the reaction N2H4* + O* → NH2NH* + OH* on Mo(110) precovered with 10.7 O per nm², 1.12 nm² cell by optB88-vdW//rev-vdW-DF2 (remark: the same calculation in rev-vdW-DF2 missed its lab check on clean surfaces' barriers; the layer has a lower arrangement that the search missed; the layer rearranges into a higher form than its reference, and a lower one may exist) → activation barrier from the separately adsorbed reactants 1.27 eV, reverse activation barrier from the separately adsorbed products 1.52 eV, energy of the transition state less that on the clean surface, both relative to the gas 0.85 eV
TiN (100), bare, reaction toluidine → C7H8N* + H* (by N-H scission, with the H going to the surface's N; toluidine = p-toluidine), slab cell with a surface area of 1.16 nm² by r2SCAN+rVV10 (remark: not checked against measurements) → reaction energy (from the separated reactants to the adsorbed products) -0.82 eV